First-principles data

Calculations on a (11-20)-oriented rhombohedral nickel fluoride NiF3 surface in R-3, #148 (film thickness 7.2 Å) with DFT (PBEsol) yield an E_surf of 0.73 J/m².
With DFT (LDA), we obtain for a two-dimensional crystal of orthorhombic lead tin selenide Pb5SnSe6 in Amm2, #38 (1L) (remark: doubtful) an ionization potential (IP) of 4.61 eV.